compound  case  theory  remark  one-third of the trace of the ¹⁷O hyperfine tensor [MHz]  smallest-magnitude principal value of the ¹⁷O hyperfine tensor [MHz]  ¹⁷O hyperfine coupling Ayy (intermediate-magnitude principal value) [MHz]  ¹⁷O HFC tensor principal value of greatest magnitude [MHz]
amorphous InGaZnO4 of low density (5.24 g/cm³)  O atom (neighbours Zn at 1.95 Å (which has 4 O), Zn at 1.95 Å (4 O), In at 2.16 Å (5 O), In at 2.29 Å (4 O); 4.57 Å from the defect) at an O vacancy holding one H (charge 0; as H on metal; the missing O was bonded to 1 In, 1 Ga and 1 Zn; nearest metals Zn at 1.9 Å, In at 2.3 Å, Ga at 3.2 Å, In at 3.7 Å and In at 3.8 Å)  HSE06 on r²SCAN geometries  not checked against measurements; a learned potential made the glass; it may ionize in a larger cell; this form is never the stable one in HSE06  -122  -119  -122  -125
amorphous InGaO_x (In/Ga = 1/5)  O atom (neighbours Ga at 1.82 Å (which has 3 O), In at 2.14 Å (5 O), In at 2.20 Å (5 O), Ga at 2.34 Å (5 O); 3.16 Å from the defect) at an O vacancy (charge +1; the missing O was bonded to 1 In and 2 Ga; nearest metals Ga at 1.7 Å, In at 1.9 Å, Ga at 2.3 Å, Ga at 3.2 Å and Ga at 3.4 Å)  HSE06 on r²SCAN geometries  not checked against measurements; a learned potential made the glass; this form is never the stable one in HSE06  -36.0  -24.4  -24.8  -58.9
amorphous GaZnO_x (Ga/Zn = 1/5)  O atom (neighbours Zn at 1.95 Å (which has 4 O), Zn at 1.97 Å (4 O), Zn at 1.99 Å (3 O), Zn at 2.04 Å (4 O); 3.16 Å from the defect) at an O vacancy (charge +1; the missing O was bonded to 1 Ga and 2 Zn; nearest metals Zn at 1.7 Å, Zn at 1.8 Å, Ga at 2.5 Å, Zn at 2.7 Å and Zn at 2.8 Å)  HSE06 on r²SCAN geometries  not checked against measurements; a learned potential made the glass; this form is never the stable one in HSE06  -34.1  -23.9  -24.3  -54.2
amorphous Ga2O3  O atom (neighbours Ga at 1.86 Å (which has 4 O), Ga at 2.01 Å (4 O), Ga at 2.05 Å (5 O), Ga at 2.29 Å (4 O); 2.35 Å from the defect) at an O vacancy holding one H (charge 0; as H on metal; the missing O was bonded to 3 Ga; nearest metals Ga at 1.7 Å, Ga at 1.9 Å, Ga at 2.1 Å, Ga at 2.8 Å and Ga at 3.1 Å)  r2SCAN  not checked against measurements; a learned potential made the glass; this form is never the stable one in HSE06  -213  -197  -198  -244
amorphous oxide with a metal composition of In:Ga:Zn = 5:1:3  O atom (neighbours Zn at 1.96 Å (which has 4 O), In at 2.09 Å (6 O), In at 2.17 Å (3 O), In at 2.55 Å (6 O); 4.23 Å from the defect) at an O vacancy holding one H (charge 0; as H on metal; the missing O was bonded to 2 In, 1 Ga and 1 Zn; nearest metals Ga at 2.0 Å, In at 2.1 Å, In at 2.2 Å, Zn at 2.4 Å and In at 3.4 Å)  LAK on r²SCAN geometries  not checked against measurements; a learned potential made the glass; this form is never the stable one in HSE06  -28.8  -18.9  -19.1  -48.5
amorphous oxide with a metal composition of In:Ga:Zn = 1:1:4  O atom (neighbours Ga at 1.82 Å (which has 3 O), In at 2.07 Å (5 O), Zn at 2.11 Å (4 O); 4.0 Å from the defect) at an O vacancy holding one H (charge 0; as H on metal; the missing O was bonded to 2 Ga and 2 Zn; nearest metals Zn at 1.4 Å, Ga at 1.9 Å, Ga at 2.3 Å, Zn at 2.6 Å and Zn at 3.0 Å)  HSE06 on r²SCAN geometries  not checked against measurements; a learned potential made the glass; this form is never the stable one in HSE06  -38.8  -15.7  -16.6  -84.1
amorphous InGaO_x (In/Ga = 1/2)  O atom (neighbours Ga at 1.82 Å (which has 3 O), In at 2.13 Å (6 O), In at 2.13 Å (5 O); 2.86 Å from the defect) at an O vacancy (charge +1; the missing O was bonded to 2 In and 1 Ga; nearest metals Ga at 1.7 Å, In at 2.0 Å, In at 2.3 Å, Ga at 3.4 Å and Ga at 3.4 Å)  r2SCAN  not checked against measurements; a learned potential made the glass; this form is never the stable one in HSE06  -55.4  -43.7  -44.3  -78.1
amorphous oxide with a metal composition of In:Ga:Zn = 2:1:1  O atom (neighbours Ga at 1.87 Å (which has 4 O), Zn at 1.96 Å (4 O), In at 2.20 Å (5 O); H at 2.24 Å; 2.24 Å from the defect) at an O vacancy holding two H (charge +1; as two H on metals; the missing O was bonded to 1 In, 1 Ga and 1 Zn; nearest metals Zn at 1.7 Å, Ga at 2.0 Å, In at 2.3 Å, Ga at 2.8 Å and Zn at 3.6 Å)  r2SCAN  a learned potential made the glass; the structure isn't a minimum in HSE06; this form is never the stable one in HSE06  -24.5  -6.7  -6.9  -60.0